The step edge parallel to [0001] between (10-10) terraces of hexagonal Co [P6_3/mmc] (vicinal surface: (4-1-30), unreconstructed, step height: one layer, terrace width: 8.6 Å, terrace termination: short d12, edge termination: 2nd lowest PBEsol energy, min. CN: 5 (Co)) was studied in GGA-PBEsol (remark: such dipoles came out smaller than the few measured ones), where its electric dipole moment of one repeat length of step (positive for work function change ΔΦ < 0) equals 0.340 D.